We ran r2SCAN on HSE06 geometries on the lithium interstitial complexed with an aluminum dopant on a hafnium site (Li$_\text{i}$–Al$_\text{Hf}$) in monoclinic hafnia (charge +1, spin 1/2, about C1 symmetry, nucleus: O with 1 Al at 1.90 Å, 1 Li at 2.08 Å and 2 Hf at 2.08 to 2.17 Å, 2.63 Å from the atom with the most spin) (remark: in a test radical the isotropic part was over 25% off the all-electron value) and found that its isotropic ¹⁷O HFCC is -3.67 MHz and its ¹⁷O dipolar hyperfine coupling T (A∥ = a$_{iso}$ + 2T) is -3.54 MHz.

When interstitial oxygen complexed with a lanthanum dopant on an aluminum site (O$_\text{i}$–La$_\text{Al}$) in sapphire (aluminum oxide) (charge +1, spin 1/2, about C1 symmetry, nucleus: O with 1 O at 1.32 Å, 1 Al at 1.78 Å and 1 La at 2.56 Å, part of the defect and with the most spin) is calculated with DD-PBE0 on HSE06 geometries, the isotropic ¹⁷O HFCC is -46.8 MHz, the ¹⁷O dipolar hyperfine coupling T (A∥ = a$_{iso}$ + 2T) is -97.5 MHz, the nuclear quadrupole coupling constant of ¹⁷O is 15.4 MHz and the ∫(ρ↑ − ρ↓) dV over the atom's Voronoi cell is 0.529 electrons.